Computed values

We ran HSE on Ca2LaYGa2O8 (Pmc21) and found that its computed minimum vertical gap between the valence and conduction bands is 5.64 eV.